Calculated properties

| compound | symmetry | functional | conduction-band effective mass [m₀] |
|---|---|---|---|
| NaCN | R3m | DFT-HSE06 | 1.04 |